Experiment gives GeO2 (phase not stated) a density of 4.228 g/cm³ (298 K). orthorhombic germanium oxide (Ima2) was studied in DFT-PBEsol, where its crystal density equals 3.017 g/cm3.

tetragonal Ti2PbSrO6 (P4mm) was studied in DFT-PBE, where its theoretical Eg (direct) equals 2.142 eV.

rhombohedral In2B3Sb5 (R3m) was studied in DFT-PBEsol, where its density of states N(E) averaged over approximately EF ± 0.2 eV equals 0.445 states/eV per atom.

hexagonal Ga3NO3 (P6_3/m) (+1% biaxial strain in the (0001) plane) was studied in DFT-PBEsol, where its out-of-plane strain ε⊥ for the (0001) orientation equals -0.651 %.

trigonal MoWSe2Te2 (P3m1) (+2.25% biaxial strain in the (0001) plane, other dimensions held) was studied in r2SCAN+rVV10 (remark: without LO-TO splitting), where its maximum zone-center phonon frequency (no LO-TO splitting) equals 332 cm-1.

orthorhombic NbTa5N6 (Pmm2) was studied in DFT-PBEsol, where its volume equals 10.6 Å3/atom.

monoclinic Ga2Ni2SrO7 (C2/c) was studied in PBE+U, where its volume equals 14.5 Å3/atom.

Ge2SiC (Cm) (+4.5% uniaxial strain along [001], other dimensions held) was studied in GFN1-xTB (tight binding), where its density of states N(E) averaged over approximately EF ± 0.2 eV equals 0.073 states/eV per atom, its strain energy Es equals 19.76 meV/atom and its uniaxial tensile stress (negative in compression) equals 7.653 GPa.